DFT results

Within r2SCAN+U, F6 K2 W1 (P4_2/mnm) is found to have a tungsten site moment of 0.93 μB.
Within r2SCAN+U, BaUCl6 (R-3) is found to have a uranium site moment of 1.89 μB.
Sc2IrAl3 (P63/mmc) was studied in r2SCAN meta-GGA, where its scandium site moment equals 0.10 μB and its iridium site moment equals -0.04 μB.
Within r2SCAN meta-GGA, Cu3 O6 Rh1 (R3) is found to have a rhodium site moment of 0.18 μB.
Br6 Np1 Sn1 (P-31c) was studied in r2SCAN+U, where its neptunium site moment equals 3.01 μB and its bromine site moment equals -0.03 μB.
Within r2SCAN meta-GGA, Cr2 Pt9 Sb1 (P4/mmm) is found to have a chromium site moment of 3.16 μB.
Within r2SCAN meta-GGA, Ba3 Ir1 Mg1 O6 (R-3c) is found to have an iridium site moment of 0.47 μB.
Within r2SCAN meta-GGA, Ce2PoO2 (I4/mmm) is found to have a cerium site moment of 0.93 μB.